[DFT-HSE06] chalcopyrite copper indium sulfide (I-42d), substitutional gallium on the indium site (GaIn), doped with 25% gallium: theoretical widest gap near the Fermi level = 1.472 eV, theoretical gap between filled and empty levels = 1.472 eV; vs measured: undoped CuInS2 (chalcopyrite, I-42d): band gap 1.5 eV
[DFT-r2SCAN] HfNbWC3 (P3m1): density of states within about 0.4 eV of the Fermi level = 0.332 states/eV per atom
[LDA (VWN)] TiCu2Ge (P4/mmm): density of states within about 0.4 eV of the Fermi level = 0.591 states/eV per atom
[MS-PBEl] RhSn2, film, in (101) orientation,, approximately 11 Å thick, with Pb on the outermost Sn sites: work function = 4.01 eV
[DFT-PBEsol] Hf2MnRh (P4/mmm), (110) surface plane, 8.9 Å thick film: mean distance to the nearest neighbour = 2.667 Å, distance between the film's outermost nuclei = 6.824 Å, shortest distance between two atoms = 2.602 Å
[DFT-HSE06] Cd5ZnSe5Te (Pmm2), neutral cadmium-site vacancy (VCd) (site 3 of 5), 24 atoms per supercell, pure elements as reference: formation energy = 2.75 eV
[LDA+U] stannite copper zinc germanium sulfide (I-42m), substitutional silver on the zinc site (AgZn), 1-in-5 replacement: theoretical widest gap near the Fermi level = 0.785 eV, theoretical gap between filled and empty levels = 0.000 eV; vs measured: undoped Cu2ZnGeS4 (stannite, I-42m): band gap 2.25 eV (300 K, direct)
[TM] KRhTe2 (P-3m1), (10-10) surface, 14.1 Å film: electron affinity = 3.63 eV